Task: estimate the r2SCAN result for polar orthorhombic (Pca21) ZrO2 with Y on 6.25% of the cation sites and V on 6.25% of the cation sites (stress-free, one quasi-random Zr28Y2V2O64 cell, uniform polarization reversal with the polar and spacer layers swapping roles) (remark: not checked against measurements).
Answer: switching barrier 9.9 meV per formula unit, energy of the reversed state relative to the start, with the dopants left in place 0.2 meV per formula unit and spontaneous polarization (half the charge switched along c) 37.8 μC/cm²

Task: estimate the r2SCAN result for an O atom (bonded to 1 In and 2 Ga at 1.86 to 2.15 Å) (the lower in coupling of 2 such) in amorphous In-Ga oxide (In:Ga = 2:1) (defect-free, quenched sample 4) (remark: such values missed their lab check; a learned potential made the glass).
Answer: quadrupole coupling C_Q of ¹⁷O 5.87 MHz and field-gradient asymmetry η 0.32

Task: estimate the TASK result for a Si vacancy with added H near the interface of Si3N4 on Si(001) (3.8 Å into the Si from interface 1) (remark: one site in one model; shallow levels aren't counted; the passivant doesn't stay bonded at the defect; includes a wider rearrangement of the stack; a broken-symmetry spin state).
Answer: stable charge with the Fermi level at the VBM of Si 1 e and stable charge with the Fermi level at the CBM of Si -2 e

Q: What does LAK on r2SCAN geometries give for a Zn atom (bonded to 3 O; to 4 O without the defect; 3.83 Å from the defect) at an O vacancy (charge 0; the missing O was bonded to 1 Ga and 3 Zn; nearest metals Zn at 1.4 Å, Zn at 1.8 Å, Zn at 1.8 Å, Ga at 3.2 Å and Zn at 3.2 Å) in amorphous GaZnO_x (Ga/Zn = 1/2) (remark: such values missed their lab check; a learned potential made the glass; includes a lasting rearrangement of the glass; the sign means little, as η is near 1)?
A: The quadrupole coupling C_Q of ⁶⁷Zn is 48.9 MHz.

Task: estimate the r2SCAN result for MgZnO2 (Pmc21) with Ga on 3.12% of the Mg sites (6.6×10²⁰ cm⁻³) (ordered alloy, periodic array of neutral dopants, at the undoped r2SCAN lattice, no spin-orbit coupling) (remark: the same calculation in HSE06 missed its lab check).
Answer: optical effective mass along a (undoped host with as many electrons in rigid bands) 0.429 m_e, optical effective mass along b (undoped host with as many electrons in rigid bands) 0.448 m_e and optical effective mass along c (undoped host with as many electrons in rigid bands) 0.439 m_e

Task: estimate the RPBE//rev-vdW-DF2 result for H abstraction, Mo((CH$_{3}$)$_{3}$CN)2(N(CH$_{3}$)$_{2}$)2(ads) → Mo((CH$_{3}$)$_{3}$CN)2(CH$_{3}$NCH$_{2}$)(N(CH$_{3}$)$_{2}$)(ads) + H(ads), on Mo(321) with 7.8 O atoms/nm² preadsorbed (supercell area of 1.67 nm²) (remark: the layer rearranges into a higher form than its reference, and a lower one may exist; it may split as it lands; the reactant is unbound in this method, so this means little).
Answer: activation barrier from the adsorbed reactant 0.96 eV

Task: estimate the r2SCAN+rVV10 result for Be-Ge codoped zincblende GaN with 8.33% and 8.33% of the cations replaced, respectively (cell and ions relaxed to zero stress, single Ga$_{40}$Be$_{4}$Ge$_{4}$N$_{48}$ SQS cell).
Answer: volume per cation site 21.94 Å³

Task: estimate the r2SCAN result for an O atom (bonded to 2 Ga and 1 Zn; 2.95 Å from the defect) at interstitial H (charge -1; as H on metal; nearest metals Ga at 1.7 Å, Zn at 1.9 Å, Zn at 2.6 Å, Ga at 3.1 Å and Ga at 3.3 Å) in amorphous In-Ga-Zn oxide (In:Ga:Zn = 1:4:1) (remark: such values missed their lab check; a learned potential made the glass; usually not the lowest form at this charge).
Answer: quadrupole coupling C_Q of ¹⁷O 4.55 MHz and field-gradient asymmetry η 0.74

Task: estimate the harmonic transition-state theory on r2SCAN+rVV10//rev-vdW-DF2 result for the Langmuir–Hinshelwood step HCOOH* + Cl* → HCOO* + HCl* on the (211) surface of Rh precovered with 5.6 Cl per nm² (supercell area of 1.07 nm²) (remark: the same calculation in rev-vdW-DF2 missed its lab check on clean surfaces' barriers; the saddle has no imaginary mode on a rigid slab; the slab's lower magnetic state isn't used).
Answer: log10 of the forward rate constant in s⁻¹ (200 °C, per site at unit coverages) 6.3, log10 of the forward rate constant in s⁻¹ (300 °C, per site at unit coverages) 7.2, log10 of the forward rate constant in s⁻¹ (400 °C, per site at unit coverages) 7.9 and log10 of the backward rate constant in s⁻¹ (300 °C, per site at unit coverages) 9.8

Task: estimate the RPBE on r2SCAN+rVV10 geometries result for a shorted FeCAP made of (001)-oriented Pca21 HfO$_{2}$ and (111)-oriented, carbon-terminated TaC electrodes (8 cation planes thick, rock-salt TaC strained to fit the film, single domain, polarization counted from cubic fluorite) (remark: the same calculation in HSE06 missed its lab check; an electrode reconstructed; an interface reacted).
Answer: electron barrier (interface that the polarization points toward) 3.28 eV and hole barrier (interface that the polarization points toward) 1.42 eV

Task: estimate the r2SCAN result for an O atom (bonded to 1 In, 1 Ga and 2 Zn; 3.40 Å from the defect) at an O vacancy holding two H (charge +2; as one H on metal and a hydroxyl; the missing O was bonded to 4 Zn; nearest metals Zn at 1.9 Å, Zn at 1.9 Å, Zn at 2.0 Å, Zn at 2.0 Å and Ga at 3.6 Å) in a-In–Ga–Zn–O with cation ratio In:Ga:Zn = 5:1:6 (remark: such values missed their lab check; a learned potential made the glass).
Answer: quadrupole coupling C_Q of ¹⁷O 2.20 MHz and field-gradient asymmetry η 0.52

Q: What does RPBE give for boron diffusion along the Σ=5 (001) twist boundary of face-centred cubic Ir (remark: the same calculation in r2SCAN missed its lab check)?
A: The energy of the substitutional B above the most stable state of B there is 0.83 eV and the energy of the interstitial B above the most stable state of B there is 0.00 eV.